Computed values

SevenNet-0+D3(BJ) (machine-learned potential) gives rhombohedral Sb$_{2}$TeZn (R3m) a volume per atom of 31.1 Å³/atom.
LAK gives cubic Ba$_{3}$GeN (Pm$\bar{3}$m) an electronic density of states near the Fermi level (within about 0.2 eV) of 1.466 states/eV per atom.
HSE06 gives cubic Ba$_{2}$NbO$_{6}$Zr (Fm$\bar{3}$m) an electronic density of states near the Fermi level (within about 0.2 eV) of 0.194 states/eV per atom.
HSE06 predicts that rock-salt HfC (Fm-3m) has a volume per atom of 12.5 Å³/atom.
r2SCAN+D3(BJ) gives cubic BaIn$_{2}$O$_{4}$ (Fd$\bar{3}$m) an electron effective mass of 0.31 m_0.
LDA (VWN) gives orthorhombic IrMnPtV (Pmmm) (remark: doubtful) a total magnetic moment per atom of 0.32 Bohr magnetons per atom.
r²SCAN predicts that orthorhombic Au$_{5}$Ti (Cmmm) (at p = 15 GPa) has a longest Ti bond length in the first coordination shell of 2.839 angstrom and a (V − V$_{0}$)/V$_{0}$ of -7.679 %.
HSE06 predicts that rhombohedral Cl$_{6}$InScTl$_{2}$ (R3) (uniaxial strain ε = +3% along [1$\bar{1}$00]) has a calculated minimum direct band gap of 3.729 eV.